{"formula": "amorphous InGaZnO4", "case": "O atom (bonded to 1 Ga and 3 Zn; 2.68 Å from the defect) at an O vacancy (charge +2; the missing O was bonded to 2 In and 2 Zn; nearest metals Zn at 2.0 Å, In at 2.2 Å, In at 2.5 Å, Zn at 2.6 Å and Ga at 3.1 Å)", "xc": "HSE06 on r²SCAN geometries", "remark": "such values missed their lab check; a learned potential made the glass; includes a lasting rearrangement of the glass", "¹⁷O quadrupole coupling C_Q (eQV_zz/h) [MHz]": -4.74}